First-principles data

trigonal LaAgOS (No. 156), at 1 GPa; DFT-HSE06; theoretical band gap: 1.1 eV
Cu2ZnSnS4 (I-42m); DFT-HSE06; theoretical band gap: 1.0 eV
Ag2CO3 (C2/m); HSE06@PBE; theoretical band gap: 1.8 eV [expt.: Ag2CO3 (monoclinic, P21/m): band gap = 2.5 eV]
Al4Sb3P (P-43m), P-43m order; DFT-PBEsol; theoretical band gap: 0.8 eV
SrTiO3 (R3m), on the lattice of BaTiO3; WC; theoretical band gap: 2.3 eV [expt.: unstrained SrTiO3 (cubic perovskite, Pm-3m): band gap = 3.3 eV (indirect, approximate)]
monoclinic KFeTe2 (No. 15), +3% biaxial strain in the (010) plane, other dimensions held; DFT-HSE06; theoretical band gap: 1.4 eV
trigonal CsBiRe2O8 (No. 164), +3% biaxial strain in the (0001) plane; DFT (LDA); theoretical band gap: 0.0 eV
Na2ZnSnO4 (P1); r2SCAN0; theoretical band gap: 4.2 eV